With transition-state theory on r2SCAN+rVV10, we obtain for the reaction O-H* + Ru(dmbd)(CO)3 → O-Ru(CO)3(dmbd·H)* (Ru(dmbd)(CO)3 = tricarbonyl(2,3-dimethylbutadiene)ruthenium) on β-Si₃N₄(0001) with 6.0 OH/nm² and 6.0 NH/nm² (1.50 nm² cell, gas at 10 Pa) (remark: this method missed its lab check on sticking probabilities; the saddle may be that of another motion; the slab has a lower form) an Arrhenius activation energy Ea with the adsorbed state as initial state, T = 250 °C of 1.23 eV, a log10 of the pre-exponential factor for the reaction from the adsorbed state in s⁻¹ at 250 °C of 12.5, a log10 of the surface reaction rate constant relative to the adsorbed state, k in s⁻¹, T = 250 °C of 0.7, a base-10 logarithm of the reverse rate coefficient in s⁻¹ at 250 °C of 3.7 and a log10(r_fwd / s⁻¹) per site at 250 °C, reverse reaction neglected of -7.9.
With transition-state theory on r2SCAN+rVV10, we obtain for the reaction O-H* + HfCp2Cl2 → O-Hf(C5H5)2Cl* + HCl (HfCp2Cl2 = dichlorobis(cyclopentadienyl)hafnium) at a full inhibitor layer of bis(dimethylamino)dimethylsilane (bound by SiMe2(NMe2)2 + H* → SiC4H12N* + C2H7N; 2.1 per nm²) on amorphous SiO₂ with 4.1×10¹⁴ OH/cm² (1.45 nm² cell, gas at 10 Pa) (remark: not checked against measurements; an unconfirmed saddle; one patch of a glass that a learned potential made; the slab has a lower form; with estimated vibrations) an Arrhenius activation energy Ea with the adsorbed state as initial state, T = 250 °C of 1.60 eV, a log10 of the pre-exponential factor for the reaction from the adsorbed state in s⁻¹ at 250 °C of 10.6, a log10 of the surface reaction rate constant relative to the adsorbed state, k in s⁻¹, T = 250 °C of -4.9, a base-10 logarithm of the reverse rate coefficient in s⁻¹ at 250 °C of 11.3 and a log10 of the reaction probability per surface collision at 250 °C of -15.3.
Calculations on the reaction HfCp2Cl2 → C10H9Cl2Hf* + H* (by C-H scission; HfCp2Cl2 = dichlorobis(cyclopentadienyl)hafnium) at a full inhibitor layer of butanethiol (bound by BuSH → C4H9* + S* + ½ H2; 2.7 per nm²) on bare W(110) (1.48 nm² cell, gas at 10 Pa) with transition-state theory on optB88-vdW//r2SCAN+rVV10 (remark: not checked against measurements; the inhibitors move aside, over an unknown barrier; with estimated vibrations) yield an Arrhenius activation energy Ea with the adsorbed state as initial state, T = 250 °C of 1.57 eV, a log10 of the surface reaction rate constant relative to the adsorbed state, k in s⁻¹, T = 250 °C of -3.1, a base-10 logarithm of the reverse rate coefficient in s⁻¹ at 250 °C of 6.4 and a log10 of the reaction probability per surface collision at 250 °C of -11.8.
With transition-state theory on rev-vdW-DF2//r2SCAN+rVV10, we obtain for the reaction AlMe3 → AlMe2* + Me* (AlMe3 = trimethylaluminium) at a full inhibitor layer of acetic acid (bound by AcOH → C2H3O2* + ½ H2; 6.7 per nm²) on clean Cu(111) surface (1.48 nm² cell, gas at 10 Pa) (remark: not checked against measurements; from a constrained structure, not a true saddle; the inhibitors move aside, over an unknown barrier; with estimated vibrations) an Arrhenius activation energy Ea with the adsorbed state as initial state, T = 250 °C of 0.54 eV, a log10 of the surface reaction rate constant relative to the adsorbed state, k in s⁻¹, T = 250 °C of 6.4, a base-10 logarithm of the reverse rate coefficient in s⁻¹ at 250 °C of -3.0 and a log10 of the reaction probability per surface collision at 250 °C of -7.4.
Calculations on the reaction O-H* + Ru(EtCp)2 → O-Ru(EtCp)* + EtCpH (Ru(EtCp)2 = bis(ethylcyclopentadienyl)ruthenium) at a full inhibitor layer of butanethiol (bound by BuSH + OH* → C4H9S* + H2O; 3.3 per nm²) on amorphous HfO2 with 6.7 OH per nm² (1.19 nm² cell, gas at 10 Pa) with transition-state theory on r2SCAN+rVV10 (remark: not checked against measurements; from a constrained structure, not a true saddle; one patch of a glass that a learned potential made; with estimated vibrations) yield an Arrhenius activation energy Ea with the adsorbed state as initial state, T = 250 °C of 1.66 eV, a log10 of the pre-exponential factor for the reaction from the adsorbed state in s⁻¹ at 250 °C of 12.5, a log10 of the surface reaction rate constant relative to the adsorbed state, k in s⁻¹, T = 250 °C of -3.6, a base-10 logarithm of the reverse rate coefficient in s⁻¹ at 250 °C of 9.7 and a log10 of the reaction probability per surface collision at 250 °C of -15.1.
With transition-state theory on r2SCAN+rVV10, we obtain for the reaction RuO4 → RuO3* + O* at a full inhibitor layer of pivalic acid (bound by tBuCOOH → C5H9O2* + ½ H2; 3.8 per nm²) on bare Ru(0001) (1.57 nm² cell, gas at 10 Pa) (remark: not checked against measurements; from a constrained structure, not a true saddle; the inhibitors move aside, over an unknown barrier; with estimated vibrations) an Arrhenius activation energy Ea with the adsorbed state as initial state, T = 250 °C of 0.09 eV, a log10 of the pre-exponential factor for the reaction from the adsorbed state in s⁻¹ at 250 °C of 13.2, a log10 of the surface reaction rate constant relative to the adsorbed state, k in s⁻¹, T = 250 °C of 12.4, a base-10 logarithm of the reverse rate coefficient in s⁻¹ at 250 °C of 3.0 and a log10 of the reaction probability per surface collision at 250 °C of 0.0.
Calculations on the reaction O-H* + PH2(tBu) → O-PH(tBu)* + H2 (PH2(tBu) = (tert-butyl)phosphine) on amorphous Al₂O₃ with 7.2×10¹⁴ OH/cm² (1.11 nm² cell, gas at 10 Pa) with transition-state theory on rev-vdW-DF2//r2SCAN+rVV10 (remark: this method missed its lab check on sticking probabilities; a lower path may exist; one patch of a glass that a learned potential made; the slab has a lower form; with estimated vibrations) yield an Arrhenius activation energy Ea with the adsorbed state as initial state, T = 250 °C of 2.30 eV, a log10 of the surface reaction rate constant relative to the adsorbed state, k in s⁻¹, T = 250 °C of -10.6, a base-10 logarithm of the reverse rate coefficient in s⁻¹ at 250 °C of -6.7 and a log10 of the reaction probability per surface collision at 250 °C of -20.7.
With transition-state theory on rev-vdW-DF2//r2SCAN+rVV10, we obtain for the reaction Mo(cht)(CO)3 → C10H7MoO3* + H* (by C-H scission, on the surface's metal atoms; Mo(cht)(CO)3 = tricarbonyl(cycloheptatriene)molybdenum) at a full inhibitor layer of acetic acid (bound by AcOH → C2H3O2* + ½ H2; 5.6 per nm²), less one molecule per cell, on clean TiN(100) surface (1.78 nm² cell, gas at 10 Pa) (remark: not checked against measurements; with estimated vibrations) an Arrhenius activation energy Ea with the adsorbed state as initial state, T = 250 °C of 2.45 eV, a log10 of the surface reaction rate constant relative to the adsorbed state, k in s⁻¹, T = 250 °C of -10.5, a base-10 logarithm of the reverse rate coefficient in s⁻¹ at 250 °C of 12.1 and a log10 of the reaction probability per surface collision at 250 °C of -22.3.
With transition-state theory on HSE06-D3(BJ)//r2SCAN+rVV10, we obtain for the reaction Cl* + AsH3 → AsH2* + HCl on Si(100) (2×1) reconstructed surface with every dimer atom capped by one Cl (1.18 nm² cell, gas at 10 Pa) (remark: r2SCAN+rVV10 missed its lab check on sticking probabilities) an Arrhenius activation energy Ea with the adsorbed state as initial state, T = 250 °C of 0.96 eV, a log10 of the surface reaction rate constant relative to the adsorbed state, k in s⁻¹, T = 250 °C of 1.4, a base-10 logarithm of the reverse rate coefficient in s⁻¹ at 250 °C of 8.6 and a log10 of the reaction probability per surface collision at 250 °C of -11.5.
With transition-state theory on rev-vdW-DF2//r2SCAN+rVV10, we obtain for the reaction Mo(PhEt)2 → C16H19Mo* + H* (by C-H scission; Mo(PhEt)2 = bis(ethylbenzene)molybdenum) at a full inhibitor layer of bis(dimethylamino)dimethylsilane (bound by SiMe2(NMe2)2 → SiC6H17N2* + ½ H2; 2.0 per nm²), less one molecule per cell, on clean Mo(110) surface (1.54 nm² cell, gas at 10 Pa) (remark: not checked against measurements; a spectator ligand has slipped on or left its metal; with estimated vibrations) an Arrhenius activation energy Ea with the adsorbed state as initial state, T = 250 °C of 0.07 eV, a log10 of the surface reaction rate constant relative to the adsorbed state, k in s⁻¹, T = 250 °C of 12.4 and a base-10 logarithm of the reverse rate coefficient in s⁻¹ at 250 °C of 9.4.
Calculations on the reaction O-H* + Ru(acac)3 → O-Ru(acac)2* + Hacac (Ru(acac)3 = tris(acetylacetonato)ruthenium) on amorphous TiO₂ with 4.1×10¹⁴ OH/cm² (1.46 nm² cell, gas at 10 Pa) with transition-state theory on HSE06-D3(BJ)//r2SCAN+rVV10 (remark: r2SCAN+rVV10 missed its lab check on sticking probabilities; a lower, reacted state exists; one patch of a glass that a learned potential made; the saddle covers only part of the step) yield an Arrhenius activation energy Ea with the adsorbed state as initial state, T = 250 °C of 1.29 eV, a log10 of the surface reaction rate constant relative to the adsorbed state, k in s⁻¹, T = 250 °C of -0.1, a base-10 logarithm of the reverse rate coefficient in s⁻¹ at 250 °C of 2.7 and a log10 of the reaction probability per surface collision at 250 °C of -5.3.
Calculations on the reaction RuCp2 → C10H9Ru* + H* (by C-H scission, with further changes of bonds; RuCp2 = bis(cyclopentadienyl)ruthenium) on clean TiSi₂(001) with the C54 structure (1.57 nm² cell, gas at 10 Pa) with transition-state theory on r2SCAN+rVV10 (remark: this method missed its lab check on sticking probabilities; a higher saddle may lie on the way; includes a rearrangement of the surface; other bonds change too; the adsorbed molecule has a nearly broken bond; the slab has a lower form) yield an Arrhenius activation energy Ea with the adsorbed state as initial state, T = 250 °C of 0.23 eV, a log10 of the pre-exponential factor for the reaction from the adsorbed state in s⁻¹ at 250 °C of 13.1 and a log10 of the surface reaction rate constant relative to the adsorbed state, k in s⁻¹, T = 250 °C of 10.9.